Q: What does r²SCAN give for TiAu2 (space group I4/mmm)?
A: The highest mode slope is 3.2 cm-1/GPa, the highest mode Gruneisen parameter is 2.32, the least Gruneisen parameter of modes from 50 cm-1 is 2.2 and the bulk modulus is 161 GPa.

Q: What does r²SCAN give for alpha-NaTiO(PO4)?
A: The highest mode slope is 4.4 cm-1/GPa, the highest mode Gruneisen parameter is 0.36, the least Gruneisen parameter of modes from 50 cm-1 is -1.4 and the bulk modulus is 92 GPa.